formula & space group & functional & donor level depth E_C − E_D (hydrogenic model) [meV] & donor Bohr radius [angstrom] & effective static dielectric constant seen by a point charge \\
\hline
cubic NaSbSe₂ & Fd3̄m, cubic & r²SCAN+rVV10 & 0.1 & 431.0 & 280.2 \\
NaLaTi2O6 & Pmc21 & r2SCAN & 1.5 & 33.0 & 135.8 \\